amorphous oxide with a metal composition of In:Ga:Zn = 10:1:1, O atom (bonded to 4 In; 3.70 Å from the defect) at an O vacancy (charge +2; the missing O was bonded to 2 In and 1 Zn; nearest metals In at 2.4 Å, Zn at 2.5 Å, In at 2.6 Å, In at 3.3 Å and In at 3.6 Å) / HSE06 on r2SCAN geometries (remark: such values missed their lab check; a learned potential made the glass; the structure isn't a minimum in HSE06; includes a lasting rearrangement of the glass) / ¹⁷O QCC (C_Q) 3.12 MHz
gas-phase protolytic ligand exchange between GaF$_{3}$ and CH$_{3}$C(O)OH forming Ga(CH$_{3}$C(O)O)F$_{2}$ and HF / CCSD(T)//ωB97X-D3(BJ) / ΔH$_{rxn}$ at 298 K -67.5 kJ mol⁻¹
a shorted capacitor of polar (Pca21) ZrO2 (001) between Mo(110) electrodes, 8 cation planes thick, bcc Mo strained to fit the film, abrupt single-domain model, polarization counted from cubic fluorite, with 1/2 O removed and 1/2 F added for each outermost cation at its top interface, polarized away from the top interface / TASK on r2SCAN+rVV10 geometries (remark: the same calculation in HSE06 missed its lab check) / electron Schottky barrier height with polarization pointing away from the interface 1.65 eV / Φ$_{n}$ (P pointing toward the interface) 1.72 eV / hole SBH at the interface on the tail side of the polarization vector 3.47 eV / φ$_{Bp}$ at the interface where P points from the film into the electrode 3.41 eV
vapor-phase ligand metathesis of ZrH$_{2}$Cl$_{2}$ with BH$_{3}$ giving ZrH$_{3}$Cl and BH$_{2}$Cl / ωB97X-D3(BJ) / internuclear separation of the reacting Zr–Cl bond in the first reactant 2.32 Å / Zr–Cl Mayer bond order in the first reactant (reacting bond) 1.11 / first reactant's Hirshfeld charge on zirconium 0.67 e / second reactant's reacting B–H bond length 1.20 Å / Mayer's bond order for the reacting boron-hydrogen bond in the second-listed reactant 0.98 / q(B) (Hirshfeld, second reactant) 0.18 e
amorphous oxide with a metal composition of In:Ga:Zn = 1:3:6, O atom (bonded to 3 Ga; 2.90 Å from the defect) at interstitial H (charge +1; as a hydroxyl; nearest metals Ga at 2.4 Å, Ga at 2.5 Å, Zn at 2.6 Å, Zn at 2.7 Å and Ga at 2.9 Å) / HSE06 on r2SCAN geometries (remark: such values missed their lab check; a learned potential made the glass) / ¹⁷O QCC (C_Q) 5.13 MHz
interstitial-type O defect near the boundary of non-crystalline La$_{2}$O$_{3}$ on non-crystalline SiO$_{2}$, in La$_{2}$O$_{3}$ (amorphous), d = 4.4 Å from interface 1, bonded neighbours 2 La + 1 Si and 2 La + 1 Si in charge states +2 and -2, respectively / HSE (remark: one site in one model; the defect moves or rebonds away from this site; its depth differs with its charge) / total spin magnetization in charge state +1 1 μ_B / O–Si bond length, the shortest bond of the O atom, in charge state +1 1.594 Å / net atomic charge on the O atom from IAO population analysis, charge state +1 -0.88 e / Hirshfeld spin on the main spin-bearing atom, O, q = +1 0.56 μ_B
α-cristobalite SiO$_{2}$(101) surface with 2.4 trimethylsiloxy and 2.4 OH groups per nm², band of the rock of CH3 bonded to Si (mixed with the antisymmetric Si-C stretch of CH3 bonded to Si; the 3rd highest in wavenumber of 3 such; 2 modes per cell) at the reacting site after the step O-H* + SiMe3(NMe2) → O-SiMe3* + HNMe2, 1.6 nm² supercell / GGA-PBEsol (remark: not checked against measurements; one of several forms of this termination; the product may have lower forms; less sure, as it couples to atoms that were held; rough, from few k-points) / infrared band strength per cell, summed over the two in-plane axes 31 km/mol
Ga$_{2}$O$_{3}$ in the amorphous phase, Ga atom (bonded to 4 O and 1 H; to 4 O without the defect; 2.01 Å from the defect) at an O vacancy holding one H (charge -1; as H on metal; the missing O was bonded to 3 Ga; nearest metals Ga at 1.5 Å, Ga at 1.7 Å, Ga at 2.0 Å, Ga at 3.1 Å and Ga at 3.3 Å) / LAK on r2SCAN geometries (remark: such values missed their lab check; a learned potential made the glass; metals trap two of the electrons) / C_Q(⁷¹Ga) 26.6 MHz